hydroxylated monoclinic HfO2(-111), with 2.3 terminal OH and 2.3 bridging OH per nm², reaction O-H* + SiMeCl3 → O-SiMeCl2* + HCl (first ligand exchange), 1.31 nm² cell / RPBE//r2SCAN+rVV10 (remark: not checked against measurements) / ΔE_rxn (separated reactants → separated products): -0.12 eV / E(separated products) − E(separated reactants) at the best site found: -0.05 eV / energy of the adsorbed products relative to the separated reactants, prior to desorption: -0.07 eV / volatile by-product desorption energy: -0.05 eV